Formula, Symmetry, System, Functional, Remark, Result
(111)-oriented Heusler SnCuRh₂ surface, Fm-3m, terminated by half a layer of Cu over Rh, r2SCAN, -, scalar surface stress ½ Tr f (positive if tensile) 0.9 N/m
(20-1)-oriented ordered CdSnSb₀.₅P₁.₅ surface, C2, "terminated by half a layer of P over Cd, from the bulk band edges", HSE06, -, EA 4.40 eV
Sr3SiO, Pnma, "N on Si's site, in the growth that favours it most", r²SCAN+rVV10 with HSE06 band edges, -, formation energy (EF = Eg/2) 2.08 eV
W₃MnB₄ (tungsten manganese boride), Pmm2, "(010) facet, terminated by W₂B₂ over WMnB₂ and, on the other side, terminated by WMnB₂ over W₂B₂", r2SCAN, -, average surface formation energy 3.80 J m⁻²; average isotropic surface stress (positive = tensile) 3.0 N/m
ordered ZnTe₀.₇₅Se₀.₂₅, P-43m, "interstitial selenium diffusion, path: the easiest", HSE06 on a learned potential's paths, -, migration energy barrier 0.80 eV
TaS3, C2/m, "(100) surface, ending in 2 S over 2 S and 2 S", r²SCAN+rVV10, -, surface energy 0.17 J m⁻²
(100)-oriented half-Heusler PdScSb surface, F-43m, "terminated by Pd over ScSb and, on the other side, terminated by ScSb over Pd", r2SCAN, -, average surface formation energy 1.32 J m⁻²; average isotropic surface stress (positive = tensile) 1.1 N/m
Nb2GaC MAX phase, P63/mmc, "(10-11) surface, ending in half a plane of C over Ga", r2SCAN, -, outward shift δz of outer C atoms with respect to mid-slab -0.23 Å
Ba2Cu2O5, Pna21, "(100) surface, ending in O (out of BaO) over Cu, Ba (out of BaO) and O, from the bulk band edges", r2SCAN, -, EA 3.69 eV
Bi₃GaS₆ (bismuth gallium sulfide), Cmc2₁, "Pm_Bi center, crystallographic site 8b, atomic coordinates (0.19, 0.4, 0.07)", r²SCAN+rVV10 with HSE06 band edges, "further charges may be stable; Its formation energy is below zero at every Fermi level, so either the crystal takes up this defect in bulk, or a competing phase that would limit it isn't listed", "E_ZPL (electron capture, initial charge +3) 1.77 eV; reorganisation energy λ for electron capture by a centre of charge +3 0.41 eV; mean energy of the phonons coupled to electron capture by a center of charge +3 36 meV; lower-bound Huang-Rhys factor for capture of an electron by the defect with charge +3 11.4; configuration-coordinate crossing-point barrier for electron capture by the +3 charge state 1.12 eV; photoluminescence peak energy for radiative recombination of a conduction-band electron with the defect in charge state +3 1.36 eV"
YCuTe₂ (yttrium copper telluride), P3m1, "F_Te center, 1b position, (x, y, z) = (1/3, 2/3, 0.75), growth chemical potentials giving the defect its lowest E_form", r²SCAN+rVV10 with HSE06 band edges, -, formation energy (EF = Eg/2) 1.95 eV
cubic perovskite barium stannate, -, Oᵢ center, r²SCAN with HSE06 band edges, -, FWHM at 300 K of the luminescence from electron capture by a centre of charge +1 0.68 eV